Computed values

| Compound | Functional | Remark | Result |
|---|---|---|---|
| a-Si-Mg-B-O-N (cation ratio Si:Mg:B = 80:13:7, N/(N+O) = 0.79) | r2SCAN+rVV10 | a learned potential made the glass | dens. 2.882 g/cm^3; modulus of elasticity in tension 194 GPa; average cation CN 4.04; average bond length d_avg 1.771 Å; formation energy -1.41 eV atom⁻¹ |
| a-ZnInGeGaOx (Zn:In:Ge:Ga = 62:17:15:6) | r2SCAN with HSE06's shift | a learned potential made the glass | n (λ = 633 nm) 2.010 |
| amorphous aluminum yttrium oxide (Al0.77Y0.23O1.5) | r2SCAN meta-GGA | a learned potential made the glass | static dielectric constant 10.0 |
| amorphous Zr33Si31Ti19Hf17 oxide | r2SCAN+rVV10 | a learned potential made the glass | dens. 4.858 g/cm^3; modulus of elasticity in tension 111 GPa; average cation CN 5.46; average bond length d_avg 1.971 Å; formation energy -3.37 eV atom⁻¹ |
| Fe–Hf–B metallic glass (69 at.% Fe, 5 at.% Hf and 26 at.% B) | r2SCAN meta-GGA | a learned potential made the glass | dens. 7.932 g/cm^3; average atomic coordination 12.1; average bond length d_avg 2.465 Å; formation energy -0.0424 eV atom⁻¹ |
| a-Si–O–H (60 at.% Si, 7 at.% O and 33 at.% H, 2.113 g/cm3) | r2SCAN meta-GGA | a learned potential made the glass | static dielectric constant 11.0 |
| a-BN (atomic ratio B:N = 70:30, 3.190 g/cm3) | r2SCAN with HSE06's shift | a learned potential made the glass; this method failed a lab check: refractive index | n (λ = 633 nm) 3.084 |
| a-TaZrHfOx (Ta:Zr:Hf = 38:32:30) | r2SCAN+rVV10 | a learned potential made the glass | dens. 7.579 g/cm^3; modulus of elasticity in tension 119 GPa; average cation CN 6.23; average bond length d_avg 2.067 Å; formation energy -3.41 eV atom⁻¹ |
| a-InMgSnOx (In:Mg:Sn = 40:30:30) | r2SCAN with HSE06's shift | a learned potential made the glass | n (λ = 633 nm) 2.000 |
| amorphous Hf51Nb38Al11 oxide | r2SCAN meta-GGA | a learned potential made the glass | static dielectric constant 19.9 |
| amorphous Hf82La13Sr5 oxide | r2SCAN meta-GGA | a learned potential made the glass | static dielectric constant 19.5 |
| amorphous Ta73Hf19Nb8 oxide | r2SCAN+rVV10 | a learned potential made the glass | dens. 7.555 g/cm^3; modulus of elasticity in tension 105 GPa; average cation CN 5.84; average bond length d_avg 1.997 Å; formation energy -3.12 eV atom⁻¹ |